Computed values

Task: estimate the HSE result for an As1 Ba1 F1(010) slab (space group C2/m, #12) (8.9 Å thick film).
Answer: electron affinity 1.96 eV

Q: What does r²SCAN give for a Co1 Ge1 Te1(001) slab (space group Pbca, #61) (5.5 Å thick film)?
A: The electron affinity is 5.00 eV.

Task: estimate the vdW-DF result for a two-dimensional (2D) nanosheet of Cl2 Ge1 Y2 (space group R$\bar{3}$m, #166) (2L).
Answer: electron affinity 4.00 eV

Task: estimate the GGA-PBEsol result for the (100) surface plane of Lu$_2$Te$_3$ (lutetium telluride) (space group Fddd, #70) (8.4 Å thick film).
Answer: electron affinity 4.14 eV

Q: What does r²SCAN+D3(BJ) give for a two-dimensional (2D) nanosheet of In1 S3 Si1 (space group P$\bar{3}$1m, #162) (3L)?
A: The electron affinity is 4.51 eV.

Q: What does r²SCAN+D3(BJ) give for a sheet of SnGeSe4 (space group P21/m) (2 layers)?
A: The electron affinity is 5.65 eV.

Q: What does HLE16 give for the (110) surface of GaTaO4 (space group I41md) (11.6 Å film)?
A: The electron affinity is 6.81 eV.

Q: What does GGA-PBEsol give for the (100) surface plane of ScNbO$_4$ (scandium niobium oxide) (space group C2/m, #12) (12.3 Å thick film)?
A: The electron affinity is 4.54 eV.

Q: What does HISS give for the (100) surface of Ba2MgP2 (space group Cmc21) (6.6 Å film)?
A: The electron affinity is 2.70 eV.

Q: What does GGA-PBEsol give for a Ge1 Mg2 O4(010) slab (space group Pbam, #55) (4.5 Å thick film)?
A: The electron affinity is 2.99 eV.

Q: What does r²SCAN+D3(BJ) give for the (001) surface of K2CdSnS4 (space group I-42m) (16.8 Å film)?
A: The electron affinity is 5.60 eV.

Q: What does HSE give for the (010) surface plane of InAlTe$_3$ (indium aluminum telluride) (space group P2$_1$/c, #14) (12.2 Å thick film)?
A: The electron affinity is 4.45 eV.

Task: estimate the r²SCAN result for the (110) surface plane of Tl$_2$HgBr$_4$ (thallium mercury bromide) (space group C2/m, #12) (8.4 Å thick film).
Answer: electron affinity 3.48 eV

Q: What does r²SCAN+rVV10 give for a two-dimensional (2D) nanosheet of Al1 B2 N3 (space group P6$_3$/mcm, #193) (number of layers: 1)?
A: The electron affinity is 1.35 eV.

Q: What does GGA-PBEsol give for a Ga5 N1 P4(100) slab (space group Imm2, #44) (7.4 Å thick film)?
A: The electron affinity is 4.08 eV.

Task: estimate the HSE result for a Cl1 I1 Pb1(100) slab (space group P4/nmm, #129) (11.8 Å thick film).
Answer: electron affinity 4.06 eV